Formula, Method, Remark, Result
a-HfLuAlTaOx (Hf:Lu:Al:Ta = 65:15:12:8), r2SCAN+rVV10, a learned potential made the glass, density 8.823 g/cm³; Young's modulus 146.423 GPa; mean coordination of the cations 6.171; mean bond length 2.093 Å; formation energy -3.631 eV/atom
amorphous aluminum yttrium oxide (Al₀.₈Y₀.₂O₁.₅), r2SCAN+rVV10, a learned potential made the glass, density 3.60 g/cm³
"a-Ge–Sb–Se (37 at.% Ge, 33 at.% Sb and 30 at.% Se)", r2SCAN+rVV10, a learned potential made the glass, density 5.308 g/cm³; Young's modulus 33.154 GPa; mean coordination 3.177; mean bond length 2.612 Å; formation energy 0.000 eV/atom
"a-Si-B-O-N (cation ratio Si:B = 53:47, N/(N+O) = 0.46)", r2SCAN+rVV10, a learned potential made the glass, density 2.321 g/cm³; Young's modulus 100.012 GPa; mean coordination of the cations 3.508; mean bond length 1.580 Å; formation energy -1.841 eV/atom